Computed values

Task: estimate the r²SCAN+rVV10 result for a neutral V_C center (site 7 of 8) in HfSi7C8 (space group Pm) (supercell of 32 atoms) (remark: doubtful: the moment doesn't fit the electron count, so bands are partly filled on this k-mesh).
Answer: calculated gap between filled and empty levels 0.000 eV

Task: estimate the r²SCAN result for rhombohedral graphite (carbon) (space group R-3m).
Answer: calculated gap between filled and empty levels 0.020 eV

Q: What does MS2 give for a N_S center (site 4 of 5) in W4S5Se3 (space group P3m1) (on 1 of 15 sublattice sites)?
A: The calculated gap between filled and empty levels is 0.000 eV.

Task: estimate the rev-vdW-DF2 result for a neutral V_W center (next to 5 Se and 1 Te) in WSeTe (space group Pm) (supercell of 24 atoms).
Answer: calculated gap between filled and empty levels 0.074 eV

Task: estimate the HSE result for a neutral H interstitial in NaFeF3 (space group Cmcm) (30-atom cell).
Answer: calculated gap between filled and empty levels 0.830 eV, net spin moment of the cell 23 μB and largest spin moment on one atom 3.512 μB

Task: estimate the r²SCAN result for a N_O center (site 2 of 8) in hafnium titanium oxide HfTi3O8 (space group Cm) (x_N = 12.5%).
Answer: calculated gap between filled and empty levels 0.998 eV

Task: estimate the DFT-LDA result for a neutral Mo vacancy (site 1 of 3) in WMo3S8 (space group Pmm2) (24-atom cell) (remark: doubtful: the moment doesn't fit the electron count, so bands are partly filled on this k-mesh).
Answer: calculated gap between filled and empty levels 0.000 eV

Q: What does HSE06@PBE give for a P_O center (site 3 of 3) in brownmillerite In2Sr2O5 (x_P = 5%)?
A: The calculated gap between filled and empty levels is 1.260 eV, the net spin moment of the cell is 1 μB and the largest spin moment on one atom is 0.234 μB.

Task: estimate the PBE0@PBE result for a neutral Te-on-W antisite in WMoSe2Te2 (space group P-6m2) (24-atom cell).
Answer: calculated gap between filled and empty levels 0.789 eV

Q: What does GGA-PBE give for the strontium zirconium palladium antimonide SrZrPd2Sb2 (space group R3m)?
A: The calculated gap between filled and empty levels is 0.104 eV.

Task: estimate the PBE0 result for a neutral V_Ba center (site 4 of 4) in Cu2Ba4O3S3 (space group P1) (supercell of 36 atoms).
Answer: calculated gap between filled and empty levels 1.195 eV

Q: What does PBE0@PBE give for a C_N center (next to 1 Ge and 2 Si) in GeSi5N8 (space group I-4) (x_C = 6.25%)?
A: The calculated gap between filled and empty levels is 2.976 eV, the net spin moment of the cell is 1 μB and the largest spin moment on one atom is 0.228 μB.